Simulation summary

When the Ru interstitial (Ru_{i}) in alpha-Al2O3 [#167] (charge +3, spin 1/2, about C1 symmetry, nucleus: Al with 6 O at 1.85 to 1.99 Å, 3.37 Å from the atom with the most spin, the higher in isotropic coupling's size of 2 such) is calculated with r²SCAN on HSE06 geometries (remark: the sign means little, as η is near 1), the aluminum-27 nuclear quadrupole coupling eQV_zz/h is 1.29 MHz.

When the Ge–Zr complex (GeAl–ZrAl) in AlN (charge -1, spin 1/2, about Cs symmetry, nucleus: Al with 4 N at 1.87 to 1.90 Å, 3.01 Å from the atom with the most spin, mean of 2 alike) is calculated with DD-PBE0 on HSE06 geometries, the aluminum-27 nuclear quadrupole coupling eQV_zz/h is -2.80 MHz and the ∫(ρ↑ − ρ↓) dV over the atom's Voronoi cell is 0.028 electrons.